First-principles data

ωB97X-D3(BJ) gives gaseous NH (name: imidogen) a Hirshfeld charge on N of -0.11 e, a Hirshfeld charge on H of 0.11 e, a Hirshfeld spin density on N of 1.91 and a Hirshfeld spin density on H of 0.09.